Crystal & Case & Functional & Remark & Result \\
\hline
clean (110) facet of Mo & MoO2Cl2 adsorbed on a full inhibitor layer of phenol (bound by phenol → C6H5O* + ½ H2; 2.6 per nm²), cell footprint 1.54 nm² & r²SCAN+rVV10 & not checked against measurements & molecular adsorption energy (negative if bound) -1.08 eV \\
(-111) surface of monoclinic HfO$_{2}$, bare at first, then loaded with 3.1 HBr per nm² & removal of one surface atom as H2O(g), simulation cell with a 1.31 nm² cross-section parallel to the surface & RPBE//r²SCAN+rVV10 & not checked against measurements; a rebuilt layer, which a real surface needn't reach; an upper bound & removal energy (at the easiest site found, with any ligands taken from the surface) 0.78 eV \\
reaction RuH2(PF3)4(g) + 1/4 (CH3)3CNH2(g) → Ru(s) + 4 PF3(g) + CH4(g) + 1/4 NH3(g) & - & CCSD(T) with measured sublimation enthalpies & - & reaction enthalpy at 298 K 1.72 eV \\
Σ9 (221) twin boundary in B20 CoSi & - & DFT-r2SCAN & r2SCAN probably overstates its magnetism & radius of the largest interstitial hole, to the nearest nucleus 1.96 Å \\